* single H trapped at an O vacancy in amorphous In–Ti–O with an In:Ti cation ratio of 5:1, site-averaged value: hybrid DFT (HSE06) (remark: a learned potential made the glass; not checked against measurements) reaction energy per H for filling the vacancy from H₂ gas (negative = favorable), charge state 0 when empty and +1 when filled, Fermi level at the CBM -0.43 eV, reaction energy per H for filling the vacancy from H₂ gas (negative = favorable), charge state +2 when empty and +1 when filled, Fermi level at the CBM -0.33 eV